Simulation summary

| Formula | Symmetry | Method | Atomic volume [Å3/atom] |
|---|---|---|---|
| CuCd2GaTe4 | I-42m | r2SCAN+rVV10 | 31 |
| Li2Ti3NbN6 | C2/m | r²SCAN | 10 |
| La2Co2Cl | P-6m2 | r²SCAN | 24 |
| NaHf$_3$S$_6$ | P$\bar{3}$m1, no. 164 | r2SCAN+rVV10 | 21 |
| Ge(CO3)2 | Pa-3 | r²SCAN | 10 |
| Ba$_{12}$In$_3$O$_4$ | Im$\bar{3}$, no. 204 | r2SCAN+rVV10 | 35 |
| Zr3TaC4 | Pm-3m | r²SCAN | 12 |
| perovskite lanthanum lutetium oxide | - | r²SCAN | 15 |
| Nb$_3$GaC$_2$ | P6$_3$/mmc, no. 194 | r²SCAN | 13 |
| InAlO$_2$ | Ima2, no. 46 | r2SCAN+rVV10 | 14 |
| W2Si | I4/mcm | r²SCAN | 14 |
| NbPt$_6$Ga | Fm$\bar{3}$m, no. 225 | r²SCAN | 15 |
| SrAu$_2$GeSe$_4$ | I222, no. 23 | r²SCAN | 27 |
| BaPtSi | P2$_1$3, no. 198 | r²SCAN | 25 |
| Mn2Sn3O8 | C2/m | r2SCAN+U | 13 |
| Ga7AlAs8 | F-43m | HSE06 | 23 |
| Pt$_2$Te | P6$_3$/mmc, no. 194 | r2SCAN+rVV10 | 19 |
| chalcopyrite BeSnP$_2$ | - | r2SCAN+rVV10 | 20 |
| AcPt$_2$Zn$_4$ | P4$_2$/mnm, no. 136 | r²SCAN | 18 |
| Li$_2$Pd$_2$Ge | R$\bar{3}$m, no. 166 | r²SCAN | 14 |
| PN$_5$S$_3$F$_2$ | R3m, no. 160 | r2SCAN+rVV10 | 16 |
| ThSbSe | P4/nmm, no. 129 | rev-vdW-DF2 | 27 |
| Hf$_2$(CN$_2$)N$_2$ | P$\bar{3}$m1, no. 164 | r²SCAN | 12 |
| Nb$_6$RhPd | P4/mmm, no. 123 | r²SCAN | 17 |